DFT results

With rev-vdW-DF2, we obtain for MoO₂F₂ adsorbed on Mo(110) with a precoverage of 7.1 CH₃ nm⁻² (cell cross-section 1.12 nm^2) a net QTAIM charge on the adsorbate of -2.06 e, an adsorption-induced work function change of 0.86 eV and a highest-frequency harmonic mode of the adsorbate of 581 cm⁻¹.
Calculations on SiH₃ on Si-terminated tetragonal MoSi₂(112) in the presence of preadsorbed bromine (6.5 × 10¹⁴ atoms/cm²) (cell cross-section 1.24 nm^2) with rev-vdW-DF2 (remark: the surface itself rearranges; the layer rearranges into a higher form than its reference, and a lower one may exist; the layer has a lower arrangement that the search missed) yield a net QTAIM charge on the adsorbate of 0.16 e, an adsorption-induced work function change of -0.27 eV and a highest-frequency harmonic mode of the adsorbate of 2179 cm⁻¹.
Calculations on RhCl₂ on the (100) surface of rhodium with rev-vdW-DF2 yield a net QTAIM charge on the adsorbate of -0.53 e, an adsorption-induced work function shift Δφ for a surface area of 1.16 nm² per adsorbate of -0.28 eV and a highest-frequency harmonic mode of the adsorbate of 273 cm⁻¹.
With rev-vdW-DF2, we obtain for SiOC(CF3)(CHC(CF3)(O)) adsorbed on Ir(100) (remark: some starts fell apart, so it may be short-lived) a net QTAIM charge on the adsorbate of 0.40 e, an adsorption-induced work function shift Δφ for a surface area of 1.86 nm² per adsorbate of 0.03 eV and a highest-frequency harmonic mode of the adsorbate of 3004 cm⁻¹.
With rev-vdW-DF2, we obtain for RuO₄ adsorbed on Ru(101̄5) with a precoverage of 8.9 NH nm⁻² (cell cross-section 1.35 nm^2) (remark: the layer rearranges into a higher form than its reference, and a lower one may exist) a net QTAIM charge on the adsorbate of -2.19 e, an adsorption-induced work function change of 0.52 eV and a highest-frequency harmonic mode of the adsorbate of 576 cm⁻¹.
Calculations on Co(Me-amd)2 adsorbed on Si-terminated CoSi2(111) precovered with 6.1 I per nm² (1.49 nm² cell, Me-amd: N,N'-dimethylacetamidinate) with rev-vdW-DF2 (remark: an adsorbed state may be short-lived; the search may have missed a lower arrangement of the layer) yield a net QTAIM charge on the adsorbate of 0.25 e, an adsorption-induced work function change of -0.90 eV and a highest-frequency harmonic mode of the adsorbate of 3047 cm⁻¹.
Calculations on MoBr₄ on Si-terminated Mo₃Si(110) with 7.4 Cl atoms per nm² preadsorbed (cell cross-section 1.35 nm^2) with rev-vdW-DF2 (remark: the layer rearranges into a higher form than its reference, and a lower one may exist) yield a net QTAIM charge on the adsorbate of 0.12 e, an adsorption-induced work function change of 0.23 eV and a highest-frequency harmonic mode of the adsorbate of 270 cm⁻¹.
Calculations on CH₃CCH₂ on Al/Cu-terminated θ-CuAl₂(101) with rev-vdW-DF2 yield a net QTAIM charge on the adsorbate of -0.76 e, an adsorption-induced work function shift Δφ for a surface area of 1.41 nm² per adsorbate of -0.26 eV and a highest-frequency harmonic mode of the adsorbate of 3055 cm⁻¹.
Calculations on COOH on Si-terminated HfSi(210) (b < c < a setting) with rev-vdW-DF2 yield a net QTAIM charge on the adsorbate of -1.36 e, an adsorption-induced work function shift Δφ for a surface area of 1.07 nm² per adsorbate of -0.06 eV and a highest-frequency harmonic mode of the adsorbate of 3486 cm⁻¹.
With rev-vdW-DF2, we obtain for SiHCl₂ adsorption on CoSi(100) terminated by both Co and Si, bearing 1.9 preadsorbed ethylcyclopentadienyl ligands per nm² (cell cross-section 1.56 nm^2) a net QTAIM charge on the adsorbate of -0.20 e, an adsorption-induced work function change of 0.27 eV and a highest-frequency harmonic mode of the adsorbate of 1662 cm⁻¹.
With rev-vdW-DF2, we obtain for SiH2I adsorbed on Si-terminated PtSi(011) (axes b < a < c) precovered with 3.8 CH3 per nm² (cell cross-section 1.58 nm^2) a net QTAIM charge on the adsorbate of -0.09 e, an adsorption-induced work function change of 0.09 eV and a highest-frequency harmonic mode of the adsorbate of 2146 cm⁻¹.
With r²SCAN+rVV10, we obtain for O₃ adsorbed on a bare GaSb(110) slab (associative (non-dissociative) adsorption at 0.63 nm⁻²) (remark: at best metastable, as a reacted form is lower in r2SCAN+rVV10; a bond of the surface opens) a net atoms-in-molecules (Bader) charge on the adsorbate of -1.52 e and a vacuum level shift ΔE_vac due to adsorption of -0.03 eV.
With r²SCAN+rVV10, we obtain for dicobalt hexacarbonyl tert-butylacetylene adsorbed on bare RuAl(110) (associative (non-dissociative) adsorption at 1.00 nm⁻²) (remark: partly dissociated, with a bond stretched by over 18%; at best metastable, as a reacted form is lower in r2SCAN+rVV10) a net atoms-in-molecules (Bader) charge on the adsorbate of -2.78 e and a work function change upon adsorption of 0.31 eV.
With rev-vdW-DF2, we obtain for the P-covered (7.9 atoms/nm²), Al/Rh-terminated RhAl(110) surface with one H adatom added (cell cross-section 1.01 nm^2) (remark: the surface itself rearranges; the layer rearranges into a lower form than its reference; the search may have missed a lower arrangement of the layer) a net QTAIM charge on the adsorbate of -0.40 e, an adsorption-induced work function change of -0.21 eV and a highest-frequency harmonic mode of the adsorbate of 2201 cm⁻¹.
Calculations on acetic acid adsorbed on hydroxylated monoclinic ZrO2(001), with 7.5 bridging OH per nm² (coverage 0.93 per nm², intact) with r²SCAN+rVV10 (remark: at best metastable, as a reacted form is lower in r2SCAN+rVV10) yield a net atoms-in-molecules (Bader) charge on the adsorbate of 0.00 e and a vacuum level shift ΔE_vac due to adsorption of -0.50 eV.
With rev-vdW-DF2, we obtain for CHCCHCHCC adsorbate on D0₂₃-type ZrAl₃(110), Al termination a net QTAIM charge on the adsorbate of -4.66 e, an adsorption-induced work function shift Δφ for a surface area of 1.47 nm² per adsorbate of -0.02 eV and a highest-frequency harmonic mode of the adsorbate of 3023 cm⁻¹.
Calculations on acetic acid adsorbed on bare zinc-blende ZnS(110) (associative (non-dissociative) adsorption at 0.82 nm⁻²) with r²SCAN+rVV10 yield a net atoms-in-molecules (Bader) charge on the adsorbate of 0.00 e and a vacuum level shift ΔE_vac due to adsorption of -0.64 eV.
With rev-vdW-DF2, we obtain for OH adsorbed on Si-terminated NbSi2(10-12) precovered with 13.7 O per nm² (1.53 nm² cell) (remark: the surface itself rearranges; the layer has a lower arrangement that the search missed; may include a further rebuilding of the surface) a net QTAIM charge on the adsorbate of -0.78 e, an adsorption-induced work function change of -0.25 eV and a highest-frequency harmonic mode of the adsorbate of 3746 cm⁻¹.
With rev-vdW-DF2, we obtain for OH adsorbed on Al-terminated NiAl(100) a net QTAIM charge on the adsorbate of -0.96 e, an adsorption-induced work function shift Δφ for a surface area of 1.0 nm² per adsorbate of -0.17 eV and a highest-frequency harmonic mode of the adsorbate of 3506 cm⁻¹.
With r²SCAN+rVV10, we obtain for Zr(NEtMe)4 adsorbed on fluorinated rutile SnO2(110), with 4.7 terminal F and 4.7 bridging F per nm² (associative (non-dissociative) adsorption at 0.58 nm⁻²) (remark: a lower structure may have been missed; at best metastable, as a reacted form is lower in r2SCAN+rVV10) a net atoms-in-molecules (Bader) charge on the adsorbate of 1.80 e, a vacuum level shift ΔE_vac due to adsorption of -3.65 eV and an absolute value of the Hirshfeld magnetic moment on the adsorbate of 1.94 Bohr magnetons.
Calculations on N₂ on anatase TiO₂(101) fluorinated to 5.2 nm⁻² terminal F plus 5.2 nm⁻² bridging F (associative (non-dissociative) adsorption at 0.86 nm⁻²) with r²SCAN+rVV10 yield a net atoms-in-molecules (Bader) charge on the adsorbate of 0.01 e and a vacuum level shift ΔE_vac due to adsorption of -0.02 eV.
With r²SCAN+rVV10, we obtain for SiMe2(NMe2)2 adsorbed on a free monolayer of WS2 (associative (non-dissociative) adsorption at 0.72 nm⁻²) a net atoms-in-molecules (Bader) charge on the adsorbate of 0.01 e and a vacuum level shift ΔE_vac due to adsorption of -0.21 eV.
With r²SCAN+rVV10, we obtain for CF₂ on p(2×2)-O/Pt(111), 0.25 ML O in fcc hollows (associative (non-dissociative) adsorption at 0.94 nm⁻²) (remark: at best metastable, as a reacted form is lower in r2SCAN+rVV10; a bond of the surface opens) a net atoms-in-molecules (Bader) charge on the adsorbate of 0.57 e and a work function change upon adsorption of 0.41 eV.
With rev-vdW-DF2, we obtain for IrCl3 adsorbed on Si-terminated IrSi(011) (axes b < a < c) precovered with 12.7 H per nm² (1.57 nm² cell) (remark: it may split as it lands) a net QTAIM charge on the adsorbate of -1.32 e, an adsorption-induced work function change of 0.67 eV and a highest-frequency harmonic mode of the adsorbate of 347 cm⁻¹.
With rev-vdW-DF2, we obtain for CH₃CH(CH₃)NCHCH(ads) on the mixed Ni–Si termination of NiSi(010) (unit cell edges b < a < c) a net QTAIM charge on the adsorbate of -1.30 e, an adsorption-induced work function shift Δφ for a surface area of 1.16 nm² per adsorbate of -0.86 eV and a highest-frequency harmonic mode of the adsorbate of 3042 cm⁻¹.
Calculations on PF₂(ads) on Ni₂Al₃(101̄1) with Al termination with rev-vdW-DF2 (remark: some starts fell apart, so it may be short-lived) yield a net QTAIM charge on the adsorbate of -0.95 e, an adsorption-induced work function shift Δφ for a surface area of 1.21 nm² per adsorbate of 0.40 eV and a highest-frequency harmonic mode of the adsorbate of 743 cm⁻¹.
With rev-vdW-DF2, we obtain for NiCl2 adsorbed on Ni-terminated δ-Ni2Si(100) (axes b < a < c) precovered with 7.6 CH3 per nm² (1.05 nm² cell) (remark: the search may have missed a lower arrangement of the layer) a net QTAIM charge on the adsorbate of -0.77 e, an adsorption-induced work function change of 0.48 eV and a highest-frequency harmonic mode of the adsorbate of 340 cm⁻¹.
With r²SCAN+rVV10, we obtain for RuO4 adsorbed on bare Ni(111) (coverage 1.20 per nm², intact) a net atoms-in-molecules (Bader) charge on the adsorbate of -2.04 e, a work function change upon adsorption of 0.49 eV and an absolute value of the Hirshfeld magnetic moment on the adsorbate of 0.46 Bohr magnetons.
With r²SCAN+rVV10, we obtain for N₂H₄ on the fluorinated (111) surface of bixbyite In₂O₃ carrying 3.4 bridging F atoms per nm² (associative (non-dissociative) adsorption at 0.56 nm⁻²) a net atoms-in-molecules (Bader) charge on the adsorbate of 0.16 e and a vacuum level shift ΔE_vac due to adsorption of -0.70 eV.
Calculations on SiH₃Cl adsorbed on Ru/Si-terminated CsCl-type RuSi(110) precovered with 7.2 Cl per nm² (cell cross-section 0.97 nm^2) with rev-vdW-DF2 (remark: the layer rearranges into a higher form than its reference, and a lower one may exist) yield a net QTAIM charge on the adsorbate of 0.15 e, an adsorption-induced work function change of 0.00 eV and a highest-frequency harmonic mode of the adsorbate of 2218 cm⁻¹.